First-principles data

compound; system; method; ¹⁴N isotropic hyperfine coupling constant [MHz]; nitrogen-14 anisotropic hyperfine parameter (A∥ − a)/2 [MHz]; ¹⁴N NQCC [MHz]; integrated spin magnetization in the atom's Voronoi volume [electrons]
wurtzite AlN; Zn-Li pair (Zn_Al–Li_Al), charge 0, spin 3/2, about Cs symmetry, nucleus: N with 2 Al at 1.86 Å, 1 Li at 1.96 Å and 1 Zn at 2.04 Å, 3.46 Å from the atom with the most spin; DD-PBE0 on HSE06 geometries; 5.70; 10.7; 5.50; 0.697